Within HSE06 on r2SCAN geometries, an In atom (bonded to 5 O; 3.36 Å from the defect) at interstitial H (charge -1; as a hydroxyl; nearest metals Zn at 2.4 Å, Zn at 2.4 Å, Ga at 2.8 Å, In at 2.9 Å and Ga at 3.0 Å) in amorphous In-Ga-Zn-O (In:Ga:Zn = 2:1:1) (remark: such values missed their lab check, which had only other elements; a learned potential made the glass; it may ionize in a larger cell; metals trap two of the electrons, and in HSE06 such forms are almost never as stable as charge +1) is found to have a ¹¹⁵In NQCC (C_Q) of 156 MHz.